Calculated properties

formula & symmetry & case & theory & remark & result & lab value \\
\hline
Na3SbSeS3 & R3m & - & PBE+D3 & - & calculated E$_{gap}$ 1.78 eV & - \\
SnSiGe2O8 & C2/m & C2/m order with 33% unlike pairs & r2SCAN & - & electron effective mass 0.28 m0 & - \\
Ba$_{2}$SrTi$_{3}$O$_{9}$ (barium strontium titanium oxide) & #99 & -0.8% biaxial strain in the (001) plane & PET-MAD-S 1.6 (machine-learned potential) & - & ΔE vs. the undeformed cell 1.517 meV/atom; average in-plane normal stress (+ tensile, − compressive) -2.427 GPa & - \\
WTiO$_{4}$ (tungsten titanium oxide) & #65 & - & MACE-MPA-0 (machine-learned potential) & doubtful: it relaxed to a cell whose proportions differ from the given one's by over 8% & shear modulus (VRH average) 70.39 GPa; Young's modulus E in the Hill approximation 188.0 GPa & - \\
Sr2ZrRuO6 & P4/mmm & - & SevenNet-0 (machine-learned potential) & - & elastic stiffness constant C$_{44}$ 54.55 GPa & - \\
cubic SrTiO3 & Pm-3m & started as Pm-3m & LAK & - & calculated E$_{gap}$ 2.38 eV & band gap = 3.2 eV (298 K) \\
ordered In$_{0.5}$Ga$_{0.5}$As$_{0.5}$Sb$_{0.5}$ & #156 & +0.8% biaxial strain in the (10-10) plane & SevenNet-l3i5 (machine-learned potential) & - & volume 30.4 Å3/atom & - \\
SnWMoSe6 & P3m1 & - & LDA & doubtful: it includes the strain energy of another functional's geometry & ΔH$_{f}$ -0.27 eV per atom & - \\
LiMgIn2 & F-43m & at 3 GPa & PET-OMAD-S (machine-learned potential) & - & volume 20.4 Å3/atom & - \\
MnP-type NiSi & Pnma & -1% biaxial strain in the (010) plane & LDA & - & calculated E$_{gap}$ 0.00 eV & unstrained NiSi (Pnma): band gap = 0 eV (metallic, no gap) \\
rutile TiO$_{2}$ & - & +1.2% biaxial strain in the (100) plane & PBEsol & - & lowest q = 0 optical phonon frequency ν$_{opt}$ (minus sign if imaginary) -53.92 cm^-1; average high-frequency dielectric constant 8.043; zero-frequency electronic refractive index (directional average) 2.836 & unstrained TiO2 (rutile, P42/mnm): electronic permittivity = 7.37 (weighted mean over directions), refractive index = 2.7 (pigment) \\
ordered WSe$_{1.5}$Te$_{0.5}$ & #12 & - & rVV10 & - & ΔH$_{f}$ -0.32 eV per atom & - \\